Computed values

non-crystalline In–Ga–Zn oxide with [In]:[Ga]:[Zn] = 1:1:4, In atom (bonded to 5 O at 2.04 to 2.25 Å), defect-free, quenched sample 6 by HSE06 on r2SCAN geometries (remark: such values missed their lab check, which had only other elements; a learned potential made the glass; the sign means little, as η is near 1) => indium-115 quadrupolar coupling C_Q -285 MHz